Simulation summary

formula  case  theory  remark  result
α-cristobalite SiO2(101) with 4.9 single silanols per nm²  reaction O-Y(C5H5)2* + O3 → O-Y(C5H5)(C5H5O3)* (oxidant's insertion; following O-H* + YCp3 → O-Y(C5H5)2* + CpH; the grafted Y is bonded to one O and one OH of the surface), 1.63 nm² cell  RPBE//r²SCAN+rVV10  not checked against measurements  adsorption energy of the reactant before it reacts (negative values mean binding) -0.20 eV; reaction energy relative to the separated reactants -0.32 eV
Ge(100) (2×1) dimer surface, one OH and one H per dimer, OH on the same-side atom of successive dimers  reaction O-H* + MgCp2 → O-Mg(C5H5)* + CpH (first ligand exchange), in-plane supercell area 1.28 nm²  HSE06-D3(BJ)//r²SCAN+rVV10  not checked against measurements  adsorption energy of the reactant before it reacts (negative values mean binding) -1.15 eV; reaction energy from separated reactants to separated products -0.64 eV; best-site reaction energy including product desorption, from separated reactants to separated products (best of the sites found) -0.77 eV; energy of the adsorbed products relative to the separated reactants, before desorption -0.98 eV; desorption energy of the gaseous product 0.34 eV